Computed values

antipolar Pbca HfO<sub>2</sub> (010) slab in vacuum (4 cation layers), indexed with a = 10.0 Å, b = 5.2 Å, c = 5.0 Å, no adsorbates; r2SCAN+rVV10 (remark: not checked against measurements; it may have no barrier to the lower form; only metastable); spacing between cation layers 1 and 2 (counted from the surface, mean of both faces): 2.489 Å; spacing between cation layers 2 and 3 (counted from the surface, mean of both faces): 2.639 Å
Re<sub>2</sub>P (space group Pnma, no. 62), crystal structure from r2SCAN, cell edges b, a, c in order of increasing length; PBEsol + Boltzmann transport with a constant mean free path (remark: the same calculation in r2SCAN missed its lab check); apparent carrier density from the size of the mean Hall coefficient at 295 K: 7.90 ×10²² cm⁻³; Hall mobility at 295 K per nm of mean free path: 0.612 cm²/(V s)
NiAl (space group Pm-3m, no. 221), under uniaxial tension along [110], all other stress components relaxed; DFT (r2SCAN) (remark: past the first instability in r2SCAN); volume change (at 10% tensile strain): 5.6 %; volume change (at 12.5% tensile strain): 7.2 %; volume change (at 15% tensile strain): 8.8 %; volume change (at 17.5% tensile strain): 10.5 %; volume change (at 20% tensile strain): 12.3 %; volume change (at 22.5% tensile strain): 14.1 %
amorphous InGaZnO4 of low density (4.75 g/cm³), O atom (bonded to 2 Ga and 1 Zn at 1.85 to 2.08 Å), defect-free, quenched sample 6; HSE06 on r2SCAN geometries (remark: such values missed their lab check; a learned potential made the glass); quadrupole coupling C_Q of ¹⁷O: 5.00 MHz
non-crystalline Si<sub>3</sub>N<sub>4</sub> with 4.3 surface NH<sub>2</sub> and 4.3 surface NH per square nanometer, (cyclopentadienyl)tris(dimethylamido)hafnium adsorbed on a full inhibitor layer of 2,2,6,6-tetramethyl-3,5-heptanedione (enol) (bound by Hthd + NH2* → C11H19O2* + NH3; 1.7 per nm²), less one molecule per cell,, 1.16 nm² surface unit cell; transition-state theory on rev-vdW-DF2//r2SCAN+rVV10 (remark: not checked against measurements; one patch of a glass that a learned potential made; the reference layer relaxed to a lower form; the slab has a lower form; with estimated vibrations); Arrhenius activation energy of molecular desorption (250 °C): 0.71 eV; log10 of the rate constant of molecular desorption in s⁻¹ (150 °C): 10.6; log10 of the rate constant of molecular desorption in s⁻¹ (250 °C): 12.3
Pca2_1 Hf<sub>0.5</sub>Zr<sub>0.5</sub>O<sub>2</sub> (001) slab in vacuum (6 cation layers), polar axis c, Hf and Zr in alternate planes, 1×2 cell, with 2 × (OH⁻ added on the positive face and H⁺ added on the negative face), doped with 1 Ge for Hf per 53 Å² cell, dopants in the outermost cation layer at the polarization's positive face; r2SCAN+rVV10 (remark: not checked against measurements; sensitive to the arrangement of H; the k-mesh can miss a band edge); ionisation energy (polarization's positive face): 6.85 eV; ionisation energy (polarization's negative face): 5.94 eV; electron affinity (polarization's positive face): 2.70 eV; electron affinity (polarization's negative face): 1.79 eV; theoretical band gap (counting any surface states): 4.2 eV
P in place of one Ta atom 1.2 Å below the Si-terminated TaSi2(10-12) surface, P relaxes off the site; r2SCAN+rVV10 on rescaled rev-vdW-DF2 geometries (remark: the same calculation in rev-vdW-DF2 missed its lab check on pure metals; metastable, as the impurity lies lower away from the site; reference state: metastable, as a structure with a displaced host atom lies lower); segregation energy (from the like site 4.2 Å deep, negative if this site is favored): -1.67 eV
silicon (100) surface in the 2×1 reconstruction with one hydrogen atom bonded to each dimer atom, C atom (in C5H13AlO; bonded to 3 H and Al; one of 2 alike) of reacted AlMe2(OiPr) (inserted into a surface Si-Si bond), 0.85 nm⁻² coverage; PBEsol ΔSCF on r2SCAN+rVV10 geometries (remark: not checked against measurements; other products may be lower); core-level C 1s binding-energy shift (relative to C bonded to 3 H and Al in gaseous AlMe2(OiPr)): -1.74 eV
gas-phase abstraction Ru(EtCp)2 + H → Ru(cyclo[C(CH2CH2)CHCHCHCH])(EtCp) + H2; r2SCAN-D4//ωB97X-D3(BJ) (remark: the same calculation in ωB97M-V missed its lab check on transition metals' reaction enthalpies); reaction enthalpy at 298 K: -27.7 kJ/mol
Al (space group Fm-3m), As on Al's site at the intrinsic stacking fault on (111); PBEsol on rescaled r2SCAN geometries (VASP) (remark: not checked against measurements); segregation energy (on the site nearest the fault plane, negative if bound): -0.090 eV
single Y atom on free-standing ML 1T-TiS<sub>2</sub> with a top-bottom S vacancy pair at the shortest possible separation; r2SCAN+rVV10 (remark: this method missed its lab check; includes a lasting relaxation of the sheet; the empty opening is metastable); binding energy (at its deepest site, against the free atom, positive if bound): 5.98 eV; energy relative to the free atom (at the transition state for passing through): -4.95 eV; energy relative to bulk Y (at its deepest site): -1.65 eV; energy relative to bulk Y (at the transition state for passing through): -0.61 eV; energy relative to an adatom on the pristine sheet (at its deepest site): 0.57 eV; energy relative to an adatom on the pristine sheet (at the transition state for passing through): 1.60 eV
amorphous Si<sub>36</sub>F<sub>8</sub>O<sub>68</sub> representing fluorosilicate glass (SiOF) with 7 at.% F, one H2 molecule, at the transition state in the bottleneck of one simulation cell, within a ring of 12 Si and 12 O, centered 2.5 Å from the nearest atom of the unperturbed glass, shortest contact H···O 2.39 Å; r2SCAN+rVV10 (remark: the glass is a bond-switching model); harmonic wavenumber of the guest with the glass held still (highest mode): 4400 cm-1; harmonic wavenumber of the guest with the glass held still (2nd highest mode): 420 cm-1; harmonic wavenumber of the guest with the glass held still (3rd highest mode): 280 cm-1; harmonic wavenumber of the guest with the glass held still (4th highest mode): 260 cm-1; harmonic wavenumber of the guest with the glass held still (5th highest mode): 170 cm-1
amorphous In-Ga oxide (In:Ga = 3:1), O atom (neighbours In at 2.04 Å (which has 4 O), In at 2.06 Å (5 O), In at 2.09 Å (5 O); 2.54 Å from the defect) at an O vacancy (charge 0; the missing O was bonded to 2 In and 1 Ga; nearest metals Ga at 1.6 Å, In at 2.2 Å, In at 2.6 Å, Ga at 3.0 Å and In at 3.6 Å); LAK ΔSCF on r2SCAN geometries (remark: not checked against measurements; a learned potential made the glass); core-level O 1s binding-energy shift (relative to its element's mean in the defect-free film): 0.08 eV
Rh(OH) + Cl⁺ dissociation channel of isolated RhCl(OH)⁺; ωB97M-V//ωB97X-D3(BJ) (remark: not checked against measurements); dissociation energy at 0 K: 6.62 eV
clean W(110), reaction Mo(CO)6 → Mo(CO)5* + CO* at a full inhibitor layer of benzotriazole (bound by benzotriazole → C6H5N3*; 2.0 per nm²), A = 1.48 nm², P = 10 Pa; transition-state theory on r2SCAN+rVV10 (remark: not checked against measurements; from a constrained structure, not a true saddle; the product can fall back, so it assumes a further step that takes 1 s; with estimated vibrations); log10 of the net rate per site in s⁻¹, ignoring competing reactions (150 °C): 4.2; log10 of the net rate per site in s⁻¹, ignoring competing reactions (250 °C): 3.3; log10 of the net rate per site in s⁻¹, ignoring competing reactions (350 °C): 0.4
CH<sub>3</sub>CH* ⟶ CH<sub>2</sub>CH* + H* at the Al-terminated (110) facet of γ-phase TiAl; optB88-vdW//rev-vdW-DF2 (remark: the same calculation in rev-vdW-DF2 missed its lab check); activation barrier from the adsorbed reactant: 1.08 eV
gaseous SiI(OMe)3, name: iodotrimethoxysilane; ωB97X-D3(BJ); Si-I distance: 2.436 Å; Si-O distance (center to ligand): 1.617 Å; I-Si-O angle: 109 degrees; O-Si-O angle: 110 degrees
gaseous TiMeCl, name: chloro(methyl)titanium; ωB97M-V//ωB97X-D3(BJ) (remark: not checked against measurements); vertical ionization energy: 7.60 eV; adiabatic ionization energy: 7.36 eV; vertical electron affinity: 0.83 eV
clean TiN(100), (benzene)(1,3-cyclohexadiene)ruthenium adsorbed on a full inhibitor layer of acetylacetone (enol) (bound by Hacac → C5H7O2* + ½ H2; 3.4 per nm²), 1.78 nm² surface unit cell; rev-vdW-DF2//r2SCAN+rVV10 (remark: not checked against measurements; its electronic state is in doubt); molecular adsorption energy (negative if bound): -0.53 eV
reaction Ir(EtCp)(cod)* → Ir(cod)* + (EtCp)* on Ir(111) precovered with 0.6 (EtCp) per nm², 1.61 nm² cell, cod: 1,5-cyclooctadiene; rev-vdW-DF2 (remark: this method missed its lab check on clean surfaces' barriers; a lower path, on which other bonds change too, may exist; the saddle is mainly another motion than the bond's breaking; it binds differently on the clean surface; the clean surface's value is doubtful); energy of the transition state less that on the clean surface, both relative to the gas: 0.35 eV
K–K pair (neutral atoms, isolated), lowest unrestricted SCF solution located; scalar-relativistic Hartree-Fock (remark: unlike r2SCAN's); net number of unpaired spins (0.2 Å apart): 4; net number of unpaired spins (0.35 Å apart): 2; net number of unpaired spins (0.7 Å apart): 4; net number of unpaired spins (1 Å apart): 4; net number of unpaired spins (1.1 Å apart): 0.00
an adatom of Se on free-standing monolayer WSe2 (2H) under 2% biaxial tension; hybrid DFT (HSE06); most stable charge with Fermi level in mid gap: 0.00 e; only stable charge: 0.00 e
the gas-phase reaction Al(C2H5)2F → Al(C2H5)F + C2H5; rev-vdW-DF2//PBE0-D3(BJ) (remark: not checked against measurements); reaction enthalpy at 298 K: 296.1 kJ/mol
carbon-doped SiGe (F-43m) with a dopant concentration of 8.7×10²⁰ atoms/cm³ (3.7% of the silicon replaced), ordered alloy, periodically repeated neutral dopants, lattice constants fixed at the undoped r2SCAN values, no SOC; HSE06 on r2SCAN geometries (remark: not checked against measurements); dopant scattering potential for electrons (rms matrix element times cell volume, between states 1.07 Å⁻¹ apart and 0.12 eV from the band edge): 24 eV Å³
the reaction Ti(CH3CH(CH3)O)* → Ti(CH3C(CH3)O)* + H* on Al-terminated Al3Ti(110); r2SCAN+rVV10//rev-vdW-DF2 (remark: the same calculation in rev-vdW-DF2 missed its lab check; the barrier may be too low, as DFT didn't follow the whole path); activation barrier from the adsorbed reactant: 1.04 eV
gas-phase reaction SiF3(NEtMe) → SiHF3 + MeN=CHMe; PBE0-D3(BJ) (remark: not checked against measurements); activation enthalpy at 298 K (one step): 285.0 kJ/mol; activation entropy at 298 K and 1 bar (one step): -5 J/(mol K)
a shorted capacitor of polar (Pca21) Hf0.5Zr0.5O2 (001) between Si-ended CoSi2(001) electrodes, 8 cation planes thick, ordered alloy, fluorite-type CoSi2 strained to fit the film, abrupt single-domain model, polarization counted from cubic fluorite, at the interface that the polarization points toward; r2SCAN+rVV10 (remark: not checked against measurements; the electrode is strained by up to 5.1%); areal density of contacts from the film's Zr to the electrode's Si: 15.1 per nm²; shortest length of contacts from the film's Zr to the electrode's Si: 2.83 Å; mean length of contacts from the film's Zr to the electrode's Si: 2.93 Å
the reaction Mo(N(CH3)2)(NH)* → Mo(HN(CH3)2)N* on Mo/N-terminated β-Mo2N(001); harmonic transition-state theory on optB88-vdW//rev-vdW-DF2 (remark: the same calculation in rev-vdW-DF2 missed its lab check on barriers); log10 of the forward rate constant in s⁻¹ (200 °C): -8.8; log10 of the forward rate constant in s⁻¹ (300 °C): -4.8; log10 of the forward rate constant in s⁻¹ (400 °C): -1.9
CNH<sub>2</sub> adsorbed on the Hf/N termination of HfN(100); optB88-vdW//rev-vdW-DF2 (remark: the same calculation in rev-vdW-DF2 missed its lab check; the program warned about an electronic state); formation energy (against CH4(g), NH3(g) and H2(g)): 2.29 eV
H-transfer step from adsorbed CH<sub>3</sub>CH<sub>2</sub>CH<sub>2</sub>CH<sub>3</sub> to the Pt(111) surface, CH<sub>3</sub>CH<sub>2</sub>CH<sub>2</sub>CH<sub>3</sub>* → CH<sub>3</sub>CH<sub>2</sub>CH<sub>2</sub>CH<sub>2</sub>* + H*; optB88-vdW//rev-vdW-DF2 (remark: the same calculation in rev-vdW-DF2 missed its lab check); activation barrier from the adsorbed reactant: 0.79 eV; energy of the transition state relative to the gas-phase reactant: 0.13 eV
conversion of adsorbed Al(C2H5)2 and adsorbed RuF5 into adsorbed Al(C2H5)2F and adsorbed RuF4 on Al-terminated RuAl(100); RPBE//rev-vdW-DF2 (remark: a lower minimum lies just before the saddle); activation barrier from the separately adsorbed reactants: 0.38 eV
first intermediate for Ge-Si bond breaking with aqueous HF<sub>2</sub>⁻ as the etching species (SiGe represented by the Ge(SiH<sub>3</sub>)F<sub>2</sub>-SiH<sub>3</sub> cluster), 3 further explicit waters, etchant at 1 mol/L, associative path; at this point: adduct; B3LYP-D4/C-PCM; Ge-Si distance (bond to the leaving group): 2.396 Å; Ge-O distance (new bond): 1.845 Å; angle between the new bond and the bond to the leaving group: 115 degrees